Computed values

## rutile (TiO$_{2}$), technetium dopant on a titanium site (Tc$_\text{Ti}$), charge +1, spin 1, about C2 symmetry, nucleus: Ti with 6 O at 1.93 to 1.99 Å, 3.58 Å from the atom with the most spin, mean of 2 alike
r2SCAN on HSE06 geometries results
spin density integrated over the atom's Voronoi cell: 0.018 electrons

## zinc-blende SiGe in F-43m, Y on Si's site, an ordered alloy, charge 0, spin 1/2, about Cs symmetry, nucleus: Y with 4 Ge at 2.73 to 2.82 Å and 1 Si at 3.33 Å, part of the defect, 2.82 Å from the atom with the most spin
r2SCAN on HSE06 geometries results
remark: sensitive to the k-mesh
spin density integrated over the atom's Voronoi cell: 0.080 electrons

## m-ZrO$_{2}$, carbon–nitrogen defect pair (C$_\text{O}$–N$_\text{O}$), charge 0, spin 1/2, on the O site with 4 Zr at a mean 2.21 Å and the O site with 3 Zr at a mean 2.09 Å, about C1 symmetry, nucleus: Zr with 5 O at 2.05 to 2.20 Å, 1 N at 2.11 Å and 1 C at 2.17 Å, 2.11 Å from the atom with the most spin
PBEsol on HSE06 geometries results
remark: this charge is never the stable one
spin density integrated over the atom's Voronoi cell: 0.005 electrons

## baddeleyite-type HfO$_{2}$, aluminum–niobium defect pair (Al$_\text{Hf}$–Nb$_\text{Hf}$), charge +1, spin 1/2, about C1 symmetry, nucleus: Al with 6 O at 1.84 to 2.09 Å, part of the defect, 2.07 Å from the atom with the most spin
HSE results
remark: a lower, rearranged state exists
spin density integrated over the atom's Voronoi cell: -0.008 electrons
atomic s spin population ρ$_{s}$ (PAW sphere): -0.002 electrons
N$_{p}$↑ − N$_{p}$↓ in the atom's PAW sphere: -0.003 electrons
N$_{d}$↑ − N$_{d}$↓ in the atom's PAW sphere: -0.002 electrons

## Si2N2O in Cmc21, Al on Si's site next to O on N's site, charge +1, spin 1/2, about C1 symmetry, nucleus: Si with 1 O at 1.61 Å and 3 N at 1.70 to 1.78 Å, 1.78 Å from the atom with the most spin
PBEsol on HSE06 geometries results
spin density integrated over the atom's Voronoi cell: -0.001 electrons

## Hf1 O4 Si1 in I4$_{1}$/amd, silicon–silicon defect pair (Si$_\text{Hf}$–Si$_\text{Hf}$), charge +1, spin 1/2, about C1 symmetry, nucleus: Si with 4 O at 1.60 to 1.71 Å, part of the defect, 7.07 Å from the atom with the most spin
HSE results
spin density integrated over the atom's Voronoi cell: 0.000 electrons

## alpha-Ge, substitutional cadmium (Cd$_\text{Ge}$), at the measured lattice, charge 0, spin 1, about C3v symmetry, nucleus: Ge with 4 Ge at 2.44 to 2.46 Å, 2.44 Å from the atom with the most spin, mean of 6 alike
PBEsol on HSE06 geometries results
remark: probably depends on the cell's size; sensitive to the k-mesh
spin density integrated over the atom's Voronoi cell: 0.031 electrons

## α-quartz SiO$_{2}$ in P3$_{2}$21, aluminum–tin defect pair (Al$_\text{Si}$–Sn$_\text{Si}$), charge 0, spin 1/2, about C1 symmetry, nucleus: Si with 4 O at 1.61 to 1.62 Å, 3.68 Å from the atom with the most spin
r2SCAN on HSE06 geometries results
remark: HSE06, which gave the structure, may spread the hole too far
spin density integrated over the atom's Voronoi cell: -0.002 electrons

## wurtzite GaN in P63mc, Os on Ga's site, charge +2, spin 1/2, about Cs symmetry, nucleus: Os with 4 N at 1.88 to 1.96 Å, part of the defect and with the most spin
DD-PBE0 on HSE06 geometries results
spin density integrated over the atom's Voronoi cell: 0.612 electrons

## 4H-SiC in P63mc, Si on C's site next to Ti on Si's site, 4H polytype, charge -1, spin 1/2, on the quasi-cubic site of C and the quasi-cubic site of Si, about Cs symmetry, nucleus: Si with 4 C at 1.83 to 1.90 Å, 3.23 Å from the atom with the most spin, mean of 2 alike
HSE results
spin density integrated over the atom's Voronoi cell: 0.007 electrons
atomic s spin population ρ$_{s}$ (PAW sphere): 0.003 electrons
N$_{p}$↑ − N$_{p}$↓ in the atom's PAW sphere: 0.003 electrons
N$_{d}$↑ − N$_{d}$↓ in the atom's PAW sphere: 0.001 electrons

## zinc-blende GaAs, gallium–nitrogen defect pair (Ga$_\text{As}$–N$_\text{As}$), charge -1, spin 1/2, about C1 symmetry, nucleus: Ga with 3 As at 2.44 to 2.48 Å and 1 Ga at 2.50 Å, 2.5 Å from the atom with the most spin
r2SCAN on HSE06 geometries results
spin density integrated over the atom's Voronoi cell: 0.174 electrons

## Hf1 O4 Zr1 in Pc, fluorine–fluorine defect pair (F$_\text{O}$–F$_\text{O}$), polar orthorhombic phase, Hf and Zr in alternate (001) planes, charge -1, spin 1/2, on the O site with 1 Hf and 2 Zr at a mean 2.11 Å and the O site with 1 Hf and 2 Zr at a mean 2.11 Å, about C1 symmetry, nucleus: Zr with 5 O at 2.17 to 2.80 Å and 2 F at 2.20 to 2.32 Å, with the most spin
DD-PBE0 on HSE06 geometries results
remark: this charge is never the stable one
spin density integrated over the atom's Voronoi cell: 0.439 electrons